DFT results

According to r2SCAN meta-GGA, an In atom (with a share of the trapped electrons; neighbours O at 2.18, 2.21, 2.27 and 2.55 Å; nearest metal In at 2.73 Å; 3.71 Å from the defect) at an O vacancy holding one H (charge -1; as H on metal; the missing O was bonded to 3 In and 1 Zn; nearest metals Zn at 1.6 Å, In at 2.1 Å, In at 2.2 Å, In at 3.6 Å and In at 3.7 Å) in amorphous phase of In-Ga-Zn-O with 4:1:1 cation stoichiometry (remark: such values missed their lab check, which had only other elements; a learned potential made the glass; it may ionize in a larger cell; metals trap two of the electrons, and in HSE06 such forms are almost never as stable as charge +1; includes a lasting rearrangement of the glass) has a quadrupole coupling constant C_Q of ¹¹⁵In of -338 MHz and a quadrupole asymmetry parameter η of 0.84.
According to HSE06 ΔSCF on r²SCAN+rVV10 geometries, an I atom (bonded to Ge of the surface) of reacted SiH2I2 (split into H2ISi (on Ge) and I (on Ge)) on adsorbate-free Ge(100) with buckled Ge-Ge dimers in a p(2×2) arrangement (0.78 nm⁻² coverage) (remark: not checked against measurements; other products may be lower) has an I 3d5/2 binding energy shift relative to I bonded to Si in gas-phase SiH₂I₂ of -2.62 eV.
At the r²SCAN+rVV10 level, Ga-doped m-ZrO₂ (P21/c), 6.25 cat% Ga, with 1.56% compensating O vacancies (film constrained in plane to the (111) net of the polar phase, biaxially strained by +2%, own lowest-energy orientation, alloy modeled by one Zr₃₀Ga₂O₆₃ SQS) shows an average dynamical charge of Ga, Born (transverse) of 3.52 e, an average dynamical charge of Zr, Born (transverse) of 5.29 e and an average dynamical charge of O, Born (transverse) of -2.63 e.
At the rev-vdW-DF2//r²SCAN+rVV10 level, the etch step *WF3 + *F → WF4(g) (the W is an adatom, and takes F from the terrace) on W(110) with 0.9 F per nm² on its terrace (1.13 nm² cell) (remark: not checked against measurements; a structure isn't fully relaxed) shows an Ea,overall (largest rise from any state to a later one, incl. desorption) of 4.59 eV.